Computed values

Crystal  Space group  Case  Functional  Remark  E_form [eV]
Mg3MnN3  P3, trigonal  neutral Mg_Mn defect, 42-atom cell, chemical potentials of the pure elements  PET-OMat-S (machine-learned potential)  -  0.7
hP16-WB3  P63/mmc  neutral W interstitial, 48-atom cell, B-rich  r²SCAN  -  2.8
Cd8SSeTe6  R3m, rhombohedral  neutral Vac_Cd defect (site 5 of 8), 48-atom cell, chemical potentials of the pure elements  r²SCAN  -  3.0
ScIr6Si4  P-6m2, hexagonal  neutral Vac_Ir defect (11-fold site), 33-atom cell, chemical potentials of the pure elements  vdW-DF-cx  doubtful: it includes the strain energy of another functional's geometry  1.9
Ca3STe2  P6_3/mmc, hexagonal  neutral Te_S defect, 36-atom cell, chemical potentials of the pure elements  r²SCAN+D3(BJ)+SOC  doubtful: it includes the strain energy of another functional's geometry  0.8
In4GaAl2As7  Cm, monoclinic  neutral Vac_As defect (site 2 of 7), 42-atom cell, chemical potentials of the pure elements  MACE-MPA-0 (machine-learned potential)  -  2.2
Bi3O4Br  P4/mmm  neutral Br vacancy, 32-atom cell, from the pure elements  vdW-DF2  doubtful: it includes the strain energy of another functional's geometry  3.0
Sc5Si2As  Fmmm, orthorhombic  neutral Vac_As defect, 32-atom cell, chemical potentials of the pure elements  GGA-PBEsol  doubtful: it relaxed to a cell whose proportions differ from the given one's by over 8%  4.5
MgLa2Cu3Zn4  P-4m2, tetragonal  neutral Cu_Zn defect (site 3 of 3), 30-atom cell, chemical potentials of the pure elements  r²SCAN+SOC  doubtful: it includes the strain energy of another functional's geometry  0.3
MgSn4ZnO6  -  neutral Mg_Sn defect (site 3 of 4) in a sheet, 36-atom cell, chemical potentials of the pure elements  DFT-LDA  doubtful: it includes the strain energy of another functional's geometry  -2.3
MgZn3S2Se2  P3m1, trigonal  neutral Vac_S defect (site 2 of 4), 64-atom cell, chemical potentials of the pure elements  r²SCAN+D3(BJ)-ATM  -  4.2
V5W11  P4/mmm  neutral W vacancy (site 3 of 4), 32-atom cell, W-rich  PET-MAD-S 1.6 (machine-learned potential)  -  4.1
Mg2TiRh4In  P4/mmm  neutral Ti vacancy, 32-atom cell, from the pure elements  r²SCAN+D3(BJ)  -  5.0
MnFe2Ni  P-6m2, hexagonal  neutral Fe_Ni defect, 36-atom cell, chemical potentials of the pure elements  r²SCAN+rVV10  -  0.0
Ca2RhAgN  P4/mmm, tetragonal  neutral Vac_Rh defect, 30-atom cell, chemical potentials of the pure elements  HSE  doubtful: it includes the strain energy of another functional's geometry  2.7
Hf3TiPd2  P4mm, tetragonal  neutral Vac_Pd defect (13-fold site), 24-atom cell, chemical potentials of the pure elements  vdW-DF  doubtful: it includes the strain energy of another functional's geometry  2.3
InAlSe2  R3m, rhombohedral  neutral Vac_Se defect (site 2 of 2), 28-atom cell, chemical potentials of the pure elements  WC  doubtful: it includes the strain energy of another functional's geometry  2.5
HfPdSi  Pnma, orthorhombic  neutral Al_i defect, 24-atom cell, chemical potentials of the pure elements  r²SCAN  -  5.1
trigonal LuH3  -  neutral Vac_H defect (next to 9 H and 3 Lu), 24-atom simulation cell, H-rich chemical potentials  GGA-PBEsol  -  1.2
Zr4FeGa  P4/mcc, tetragonal  neutral Vac_Zr defect, 24-atom cell, chemical potentials of the pure elements  MACE-MPA-0 (machine-learned potential)  -  2.8
Y3O4Cl  Cmcm, orthorhombic  neutral Vac_O defect (site 1 of 3), 32-atom cell, chemical potentials of the pure elements  r²SCAN+rVV10  -  7.0
RuNi3Si4  R3, rhombohedral  neutral Ni_Si defect (next to 5 Ni, 2 Ru and 6 Si), 32-atom cell, chemical potentials of the pure elements  r²SCAN  -  -0.2
Mg2RuCoSb2  C2/c, monoclinic  neutral Vac_Co defect, 24-atom cell, chemical potentials of the pure elements  PET-OMat-S (machine-learned potential)  -  0.2
Pt2Pd5  C2/m, monoclinic  neutral Vac_Pt defect, 28-atom simulation cell, Pd-rich chemical potentials  HSE  doubtful: it includes the strain energy of another functional's geometry  1.2
AlSi2O6  C222, orthorhombic  neutral H_i defect, 36-atom cell, chemical potentials of the pure elements  BLYP  doubtful: it includes the strain energy of another functional's geometry  -1.1
IrNiGe2Si2  R-3m, rhombohedral  neutral Vac_Ir defect, 24-atom cell, chemical potentials of the pure elements  HSE  doubtful: it includes the strain energy of another functional's geometry  2.2
Ag2P2O7  C2/m, monoclinic  neutral Vac_O defect (site 2 of 3), 33-atom cell, chemical potentials of the pure elements  r²SCAN  -  2.9
Ta2Rh5Ni  Pbam, orthorhombic  neutral Vac_Ni defect, 32-atom cell, chemical potentials of the pure elements  vdW-DF2  doubtful: it includes the strain energy of another functional's geometry  1.3
Mg3Y3IrCuZn  P3, trigonal  neutral Vac_Mg defect, 27-atom cell, chemical potentials of the pure elements  GGA-PBEsol  -  1.6
Sc2HfFe9  R-3m  neutral Fe vacancy (site 2 of 3), 36-atom cell, from the pure elements  r²SCAN  doubtful: it includes the strain energy of another functional's geometry  1.5
Sr2ZnNSb  P21/m  neutral Sr-on-Zn antisite, 30-atom cell, from the pure elements  GGA-PBEsol  -  1.3
Ba2Ag  P31m  neutral Ag vacancy (site 1 of 2), 27-atom cell, Ba-rich  DFT-LDA  doubtful: it includes the strain energy of another functional's geometry  1.1